compound, space group, case, functional, remark, electron effective mass [m_e]
In3Al2P5, #119, +1% biaxial strain in the (001) plane, r2SCAN+D4, -, 0.25
Cu2ScGaO4, #164, -, PBE+U, -, 0.41
YAl2N3, C2/c, -, GGA-PBEsol, doubtful, 0.39
Cd2SSe, Cm, -, RPBE, -, 0.10
InGa3O6, #146, -, GLLB-SC, -, 0.26
MoSTe, #160, -, PBE+D3(BJ), -, 0.57
Na4SnO3, #9, -0.8% biaxial strain in the (100) plane, PBEsol+D3(BJ), -, 1.48
laurionite (HPbOCl), -, +2.25% shear strain between [001] and [010], LDA, -, 0.83
Cs4BiSbCl12, #164, -, GGA-PBE, doubtful: the gap is so narrow that the bands may be inverted, 1.61
MgZnF4, #113, -, GGA-PBE, -, 0.51
Sn2HfGeN4, #8, +0.75% uniaxial strain along [100], GGA-PBE, -, 0.52
SrMgOS, #160, -, GGA-PBEsol, -, 0.29